First-principles data

Calculations on Cu migration along the fcc Al Σ11 (332)[1$\bar{1}$0] symmetric tilt GB with RPBE (remark: the same calculation in r2SCAN missed its lab check) yield an E$_m$ of the substitutional Cu–Al vacancy pair along [1$\bar{1}$0] of 0.45 eV, an E$_m$ of the substitutional Cu–Al vacancy pair along [11$\bar{3}$] of 0.79 eV and an E$_m$ of the Cu interstitial/interstitialcy along [1$\bar{1}$0] of 0.52 eV. With r2SCAN, we obtain for Cu diffusion along the coincidence interface of Al(111) with Ti-terminated TiN(111) (matched at 13:12 surface cells, rotated by 16.1°, TiN strained by -1.7% and -1.7%) (remark: this method missed its lab check; an idealized interface) an E$_m$ of the substitutional Cu–Al vacancy pair along [$\bar{1}$01] of 0.59 eV, an E$_m$ of the substitutional Cu–Al vacancy pair along [1$\bar{2}$1] of 0.59 eV, an E$_m$ of the Cu interstitial/interstitialcy along [$\bar{1}$01] of 0.78 eV and an E$_m$ of the Cu interstitial/interstitialcy along [1$\bar{2}$1] of 0.78 eV.